Relaxed structures from a DFT study of interstitial Mg at the perfect basal screw dislocation in AlN (P63mc)

They can include metastable forms and reference structures, such as a clean host or a free molecule. Learned potentials proposed many of the starting structures, and made any amorphous part.

The defect in the dipole's cell (Al288MgN288, charge +2), relaxed in r2SCAN:
577
Lattice="16.2484 -14.9327 1.5532 16.1962 14.9327 -1.5536 0 0 12.4276" pbc="T T T"
N 22.726 7.18 -0.676
Al 10.152 7.74 -0.588
Al 20.933 7.784 -0.496
N 20.939 9.676 -0.465
N 20.907 4.759 -0.405
Al 11.953 5.273 -0.381
N 11.945 7.167 -0.428
N 17.335 7.187 -0.377
Al 15.539 7.771 -0.361
N 15.543 9.663 -0.355
Al 11.964 10.229 -0.435
Al 17.335 10.264 -0.357
Al 20.835 2.909 -0.287
N 15.544 4.686 -0.287
Al 17.327 5.3 -0.309
N 17.333 12.157 -0.284
Al 15.543 12.741 -0.253
N 11.93 2.19 -0.166
N 17.316 2.196 -0.14
Al 15.519 2.793 -0.143
N 15.546 -0.305 0.112
Al 17.308 0.303 0.079
N 20.934 -0.313 0.171
Al 11.954 0.289 0.155
N 3.774 2.213 0.188
Al 29.053 2.788 0.186
N 17.348 -2.789 0.291
Al 20.848 -2.45 0.284
Al 15.54 -2.204 0.264
N 10.198 -0.304 0.349
N 25.369 2.16 0.327
N 11.958 -2.798 0.354
Al 10.172 -2.189 0.499
Al 7.443 2.798 0.522
N 10.155 -5.267 0.619
N 7.442 4.699 0.59
Al 25.44 5.278 0.595
Al 22.774 -4.683 0.671
N 22.724 -2.723 0.695
N 26.413 -5.296 0.947
Al 6.534 -4.659 0.921
N 23.647 4.679 0.935
Al 23.64 7.78 0.853
N 6.523 -2.762 0.957
Al 23.656 2.788 0.99
Al 9.232 5.268 0.964
N 9.226 7.176 0.958
Al 26.45 -2.214 1.091
N 20.024 7.205 1.08
Al 12.851 7.754 1.134
N 12.855 9.647 1.128
Al 20.029 10.266 1.107
N 28.22 -2.81 1.215
Al 4.734 -2.187 1.171
N 9.179 2.194 1.236
N 12.857 4.68 1.197
Al 20.013 5.328 1.166
N 14.645 7.172 1.194
Al 18.228 7.786 1.17
N 18.234 9.675 1.187
Al 14.648 10.247 1.202
N 26.43 -0.328 1.25
Al 6.481 0.335 1.306
N 19.997 2.229 1.321
N 18.231 4.707 1.252
Al 14.645 5.279 1.254
N 14.65 12.142 1.286
Al 18.232 12.748 1.278
N 4.721 -0.29 1.377
N 31.783 -0.294 1.449
Al 28.197 0.281 1.419
N 14.631 2.189 1.43
Al 12.839 2.788 1.373
Al 18.194 2.825 1.388
Al 1.123 0.306 1.468
Al 14.642 0.291 1.65
N 14.645 -12.737 1.677
Al 18.241 -12.13 1.704
Mg 22.126 -0.968 1.664
N 12.87 -0.305 1.725
N 18.232 -0.299 1.661
Al 19.936 0.39 1.662
N 28.138 2.181 1.726
N 18.254 -10.228 1.845
N 14.653 -2.794 1.833
Al 18.233 -2.201 1.84
Al 4.682 2.816 1.783
N 12.859 -10.252 1.917
Al 14.653 -9.657 1.855
Al 20.044 -9.635 1.932
N 14.645 -7.76 1.916
Al 18.24 -7.172 1.933
N 18.25 -5.267 1.922
Al 14.645 -4.691 1.915
Al 12.857 -2.2 1.88
Al 9.22 0.277 1.895
N 6.438 2.191 1.943
Al 26.364 2.782 1.892
N 20.046 -7.729 2.018
Al 12.85 -7.172 1.985
N 12.855 -5.28 1.996
Al 20.037 -4.713 2.019
N 20.058 -2.779 1.951
N 9.235 -2.771 2.097
N 26.361 4.67 2.102
Al 6.507 5.272 2.134
N 9.233 -7.76 2.162
N 23.703 -5.249 2.239
Al 9.243 -4.668 2.187
Al 23.683 -7.178 2.252
N 23.864 -0.477 2.335
N 7.451 -5.256 2.449
Al 23.905 -2.376 2.391
N 22.726 7.183 2.43
Al 25.546 -4.768 2.514
Al 7.453 -2.177 2.499
Al 22.728 5.295 2.498
Al 10.155 7.728 2.541
N 25.62 -2.885 2.634
N 10.162 4.684 2.562
Al 20.934 7.789 2.615
N 20.939 9.679 2.644
N 3.825 -2.773 2.724
N 7.502 -0.283 2.712
N 22.687 2.144 2.673
N 20.937 4.703 2.702
Al 11.954 5.269 2.727
N 11.949 7.162 2.682
N 17.335 7.183 2.732
Al 15.54 7.768 2.749
Al 11.965 10.22 2.685
Al 29.113 -2.209 2.806
Al 10.154 2.795 2.778
Al 20.931 2.814 2.843
N 15.546 4.684 2.821
Al 17.329 5.294 2.805
N 15.544 9.661 2.755
Al 17.335 10.262 2.752
N 17.333 12.156 2.825
Al 25.525 0.234 2.855
N 11.931 2.189 2.941
Al 15.543 12.739 2.858
N 2.027 -0.287 2.995
N 29.101 -0.311 2.959
Al 3.808 0.319 2.979
Al 30.882 0.294 3.021
N 17.322 2.191 2.963
Al 15.526 2.79 2.965
N 17.34 -12.728 3.232
Al 15.551 -12.142 3.246
N 15.556 -0.305 3.22
Al 17.324 0.299 3.199
N 21.026 -0.341 3.261
Al 11.954 0.288 3.262
N 3.774 2.212 3.294
Al 29.058 2.787 3.293
N 15.555 -10.244 3.392
Al 17.346 -9.651 3.405
N 17.349 -2.792 3.395
Al 15.545 -2.204 3.371
N 25.414 2.161 3.449
N 20.956 -10.213 3.485
Al 11.958 -9.656 3.495
N 11.942 -7.761 3.545
N 17.344 -7.753 3.477
Al 15.545 -7.173 3.47
N 15.551 -5.276 3.468
Al 17.338 -4.693 3.469
N 11.957 -2.799 3.46
N 10.198 -0.304 3.455
Al 20.956 -7.182 3.597
N 20.963 -5.27 3.58
Al 11.951 -4.69 3.556
Al 20.943 -2.303 3.586
Al 10.172 -2.189 3.606
Al 22.847 0.38 3.631
Al 7.442 2.793 3.629
Al 10.151 -7.161 3.699
N 10.155 -5.267 3.724
N 7.441 4.692 3.697
Al 25.456 5.288 3.701
N 22.757 -7.75 3.779
Al 22.769 -4.738 3.791
N 22.759 -2.837 3.792
Al 6.535 -4.658 4.029
N 23.661 4.705 4.039
Al 23.642 7.779 3.961
N 26.418 -5.315 4.092
N 6.523 -2.762 4.063
Al 23.699 2.841 4.065
Al 9.232 5.257 4.075
N 9.225 7.156 4.073
Al 26.465 -2.226 4.243
N 20.028 7.187 4.181
Al 12.852 7.752 4.244
N 12.858 9.643 4.244
Al 20.029 10.267 4.215
N 28.231 -2.82 4.343
Al 4.733 -2.188 4.278
N 9.179 2.192 4.343
N 12.856 4.68 4.306
Al 20.024 5.3 4.26
N 14.645 7.169 4.303
Al 18.233 7.779 4.277
N 18.237 9.67 4.295
Al 14.648 10.245 4.313
N 26.461 -0.34 4.392
Al 6.48 0.333 4.414
N 20.01 2.168 4.421
N 18.24 4.687 4.357
Al 14.645 5.276 4.361
N 14.652 12.14 4.399
Al 18.232 12.748 4.386
N 4.72 -0.291 4.484
Al 28.213 0.281 4.541
N 14.631 2.188 4.534
Al 12.84 2.787 4.481
Al 18.221 2.794 4.49
N 31.783 -0.295 4.558
Al 1.124 0.305 4.575
N 14.648 -12.739 4.783
Al 18.239 -12.133 4.81
N 12.871 -0.306 4.83
N 18.266 -0.312 4.761
Al 14.644 0.29 4.754
Al 20.043 0.287 4.768
N 28.155 2.182 4.838
N 14.652 -2.795 4.937
Al 18.232 -2.212 4.949
Al 4.682 2.81 4.891
N 12.861 -10.251 5.022
N 18.251 -10.232 4.951
Al 14.654 -9.657 4.961
Al 20.042 -9.645 5.042
N 14.646 -7.761 5.022
Al 18.241 -7.178 5.041
N 18.245 -5.278 5.029
Al 14.645 -4.692 5.021
Al 12.857 -2.201 4.986
Al 9.219 0.276 5.001
Al 26.385 2.787 5.003
N 20.043 -7.747 5.131
Al 12.851 -7.172 5.091
N 12.855 -5.28 5.102
Al 20.037 -4.724 5.129
N 20.022 -2.818 5.088
N 6.438 2.186 5.052
N 9.234 -2.772 5.202
N 23.767 -0.343 5.198
N 26.368 4.675 5.21
Al 6.506 5.263 5.244
N 9.238 -7.754 5.268
Al 9.244 -4.67 5.293
Al 23.683 -7.196 5.37
N 23.695 -5.292 5.353
Al 23.707 -2.228 5.368
N 22.725 7.18 5.538
N 7.451 -5.257 5.556
Al 25.495 -4.716 5.618
Al 7.453 -2.179 5.606
Al 22.724 5.291 5.606
Al 10.146 7.745 5.64
N 25.483 -2.813 5.722
N 22.664 2.136 5.74
N 10.162 4.679 5.672
Al 20.933 7.782 5.717
N 20.939 9.674 5.748
N 3.825 -2.773 5.832
N 7.502 -0.285 5.819
N 20.934 4.692 5.808
Al 11.95 5.273 5.834
N 11.94 7.167 5.789
N 17.336 7.177 5.836
Al 11.951 10.228 5.787
Al 29.116 -2.208 5.923
Al 25.477 0.254 5.941
Al 10.154 2.793 5.887
Al 20.908 2.8 5.935
N 15.546 4.682 5.927
Al 17.332 5.286 5.904
Al 15.541 7.766 5.855
N 15.545 9.659 5.863
Al 17.336 10.26 5.859
N 17.333 12.154 5.933
N 11.93 2.187 6.047
Al 15.543 12.74 5.967
N 2.027 -0.287 6.104
N 29.111 -0.311 6.077
Al 3.808 0.318 6.088
Al 30.887 0.295 6.133
N 17.322 2.186 6.064
Al 15.528 2.787 6.068
N 17.34 -12.73 6.34
N 15.559 -0.304 6.322
Al 17.337 0.293 6.287
Al 15.552 -12.143 6.354
N 20.953 -0.324 6.385
Al 11.953 0.287 6.367
N 3.774 2.21 6.403
Al 29.064 2.789 6.405
N 15.554 -10.246 6.499
Al 17.346 -9.654 6.512
N 17.336 -2.795 6.501
Al 15.541 -2.203 6.475
Al 22.716 0.306 6.524
N 25.405 2.171 6.542
N 20.955 -10.222 6.594
Al 11.964 -9.654 6.604
N 17.342 -7.757 6.585
Al 15.545 -7.175 6.576
N 15.548 -5.278 6.575
Al 17.336 -4.695 6.573
N 11.955 -2.799 6.565
Al 20.957 -2.227 6.623
N 10.197 -0.305 6.561
N 11.944 -7.76 6.652
Al 20.958 -7.186 6.705
N 20.966 -5.284 6.685
Al 11.95 -4.69 6.662
Al 10.171 -2.189 6.711
Al 7.444 2.792 6.738
Al 10.153 -7.161 6.807
N 10.155 -5.267 6.831
N 7.443 4.689 6.807
Al 25.448 5.282 6.805
N 22.754 -7.766 6.892
Al 22.762 -4.709 6.876
N 22.74 -2.807 6.872
Al 6.534 -4.659 7.135
Al 23.676 2.802 7.149
N 23.653 4.683 7.138
Al 23.642 7.782 7.066
N 26.4 -5.289 7.186
N 6.523 -2.763 7.17
Al 9.231 5.264 7.179
N 9.221 7.166 7.175
Al 26.418 -2.212 7.321
N 20.027 7.186 7.284
Al 12.847 7.757 7.348
N 12.85 9.65 7.346
Al 20.029 10.267 7.32
N 28.197 -2.81 7.442
Al 4.734 -2.187 7.385
N 12.853 4.682 7.412
Al 20.019 5.299 7.361
N 14.641 7.171 7.408
Al 18.232 7.777 7.38
N 18.238 9.669 7.4
Al 14.643 10.247 7.417
N 26.438 -0.324 7.478
Al 6.481 0.333 7.521
N 9.18 2.19 7.451
N 19.992 2.191 7.537
N 18.233 4.691 7.464
Al 14.642 5.277 7.465
N 14.64 12.143 7.502
Al 18.234 12.749 7.492
N 4.721 -0.291 7.591
Al 28.198 0.283 7.641
N 14.628 2.189 7.638
Al 12.838 2.788 7.586
Al 18.206 2.8 7.593
N 31.785 -0.295 7.669
Al 1.124 0.306 7.685
N 14.653 -12.739 7.893
Al 18.239 -12.134 7.918
N 12.869 -0.305 7.935
N 18.24 -0.308 7.874
Al 14.641 0.291 7.854
Al 20.001 0.31 7.858
N 28.146 2.185 7.943
N 14.644 -2.796 8.041
Al 18.233 -2.211 8.042
Al 4.683 2.813 7.999
N 12.863 -10.25 8.131
N 18.25 -10.235 8.058
Al 14.656 -9.657 8.068
Al 20.042 -9.648 8.148
N 14.645 -7.762 8.128
Al 18.243 -7.176 8.146
N 18.248 -5.275 8.133
Al 14.641 -4.692 8.125
Al 12.853 -2.201 8.091
Al 9.22 0.276 8.108
Al 26.375 2.794 8.1
N 20.04 -7.752 8.237
Al 12.851 -7.172 8.198
N 12.853 -5.28 8.209
Al 20.042 -4.702 8.21
N 20.03 -2.796 8.154
N 23.749 -0.337 8.162
N 6.438 2.187 8.16
N 9.235 -2.771 8.31
N 26.365 4.679 8.316
Al 6.509 5.269 8.35
N 9.235 -7.757 8.375
Al 9.244 -4.668 8.4
Al 23.689 -2.228 8.425
Al 23.679 -7.182 8.47
N 23.685 -5.273 8.454
N 22.725 7.185 8.64
N 7.452 -5.255 8.662
Al 25.484 -4.699 8.718
Al 7.454 -2.179 8.713
Al 22.722 5.299 8.702
Al 10.142 7.753 8.742
N 25.463 -2.793 8.826
N 22.646 2.175 8.839
N 10.161 4.682 8.777
Al 20.932 7.787 8.819
N 3.826 -2.773 8.938
N 7.503 -0.285 8.926
N 20.927 4.71 8.918
Al 11.949 5.276 8.94
N 11.937 7.172 8.894
N 17.334 7.182 8.942
N 20.939 9.678 8.854
Al 11.947 10.233 8.891
Al 29.098 -2.205 9.022
Al 25.464 0.262 9.025
Al 10.154 2.794 8.993
Al 20.888 2.827 9.038
N 15.541 4.684 9.033
Al 17.325 5.292 9.008
Al 15.539 7.769 8.959
N 15.545 9.661 8.965
Al 17.336 10.262 8.962
N 17.333 12.156 9.036
Al 15.544 12.742 9.067
N 2.03 -0.286 9.211
N 29.098 -0.308 9.18
Al 3.81 0.32 9.194
Al 30.879 0.295 9.239
N 11.931 2.188 9.154
N 17.311 2.19 9.173
Al 15.518 2.791 9.174
N 17.341 -12.728 9.45
N 15.543 -0.305 9.429
Al 17.31 0.297 9.386
Al 22.678 0.35 9.42
Al 15.552 -12.142 9.464
N 20.935 -0.302 9.494
Al 11.954 0.288 9.474
N 3.774 2.212 9.511
Al 29.056 2.789 9.511
N 15.554 -10.245 9.608
Al 17.345 -9.653 9.618
N 17.323 -2.797 9.594
Al 15.53 -2.204 9.576
N 25.388 2.176 9.638
N 20.956 -10.216 9.703
Al 11.962 -9.652 9.71
N 17.34 -7.757 9.689
Al 15.542 -7.175 9.682
N 15.542 -5.279 9.68
Al 17.328 -4.697 9.669
N 11.957 -2.798 9.674
Al 20.947 -2.219 9.683
N 10.197 -0.304 9.669
N 11.944 -7.759 9.759
Al 20.96 -7.186 9.799
N 20.967 -5.283 9.774
Al 11.951 -4.69 9.769
Al 10.171 -2.189 9.82
Al 7.444 2.795 9.845
Al 10.152 -7.16 9.913
N 10.155 -5.266 9.938
N 7.441 4.694 9.914
Al 25.451 5.292 9.91
N 22.756 -7.758 9.998
Al 22.758 -4.691 9.975
N 22.73 -2.779 9.976
Al 6.535 -4.659 10.242
Al 23.675 2.849 10.225
N 23.655 4.714 10.235
Al 23.64 7.778 10.174
N 26.392 -5.277 10.287
N 6.524 -2.763 10.278
Al 9.229 5.267 10.283
N 9.216 7.17 10.277
Al 26.406 -2.204 10.421
N 20.023 7.205 10.389
N 12.857 9.65 10.444
Al 20.029 10.266 10.427
N 28.186 -2.805 10.548
Al 4.734 -2.187 10.492
N 12.854 4.682 10.517
Al 20.008 5.328 10.462
N 14.643 7.173 10.514
Al 12.85 7.757 10.452
Al 18.227 7.787 10.487
N 18.234 9.675 10.507
Al 14.648 10.249 10.52
N 26.416 -0.316 10.579
Al 6.481 0.334 10.627
N 9.18 2.193 10.558
N 19.976 2.201 10.649
N 18.228 4.7 10.569
Al 14.643 5.279 10.573
N 14.648 12.144 10.603
Al 18.233 12.748 10.598
N 4.722 -0.29 10.698
Al 28.185 0.283 10.745
N 14.628 2.19 10.749
Al 12.837 2.789 10.693
Al 18.184 2.813 10.699
N 31.784 -0.293 10.771
Al 1.124 0.307 10.789
Al 19.94 0.324 10.933
N 14.646 -12.738 11
Al 18.241 -12.13 11.025
N 12.868 -0.305 11.044
N 18.214 -0.313 10.979
Al 14.638 0.291 10.965
N 28.133 2.185 11.049
Al 18.194 -2.214 11.132
Al 4.683 2.816 11.105
N 12.86 -10.25 11.239
N 18.253 -10.227 11.166
Al 14.654 -9.657 11.176
N 14.645 -7.76 11.237
N 18.228 -5.284 11.237
Al 14.643 -4.692 11.234
N 14.651 -2.795 11.153
N 19.979 -2.835 11.184
Al 12.856 -2.201 11.2
N 23.739 -0.295 11.249
Al 9.22 0.277 11.215
Al 26.359 2.789 11.208
Al 20.044 -9.636 11.256
N 20.043 -7.73 11.345
Al 12.85 -7.172 11.306
Al 18.232 -7.182 11.251
N 12.854 -5.279 11.317
Al 20.015 -4.749 11.278
N 6.438 2.189 11.267
N 9.236 -2.772 11.418
N 26.357 4.673 11.424
N 9.238 -7.751 11.482
Al 9.244 -4.67 11.507
Al 23.679 -2.19 11.53
Al 6.506 5.278 11.455
Al 23.677 -7.17 11.573
N 23.677 -5.25 11.564
N 7.451 -5.257 11.77
Al 25.485 -4.692 11.824
Al 7.454 -2.178 11.82
Al 22.725 5.288 11.818
N 25.449 -2.779 11.94
N 22.62 2.349 11.9
N 10.161 4.686 11.883
N 3.825 -2.773 12.045
N 7.503 -0.284 12.033
Al 29.111 -2.202 12.118
Al 25.456 0.271 12.145
Al 22.488 0.587 12.12
Al 10.154 2.797 12.1
N 2.029 -0.286 12.316
N 29.1 -0.306 12.277
Al 3.809 0.32 12.3
Al 30.881 0.296 12.341
N 17.34 -12.726 12.554
Al 15.55 -12.141 12.569
N 15.554 -10.244 12.714
Al 17.345 -9.651 12.727
N 20.957 -10.212 12.808
Al 11.956 -9.656 12.818
N 17.341 -7.754 12.801
Al 15.543 -7.173 12.791
N 15.549 -5.275 12.79
Al 17.336 -4.693 12.786
N 11.942 -7.761 12.867
Al 20.958 -7.16 12.912
N 20.961 -5.219 12.886
Al 11.951 -4.689 12.877
Al 10.151 -7.161 13.022
N 22.751 -7.74 13.102
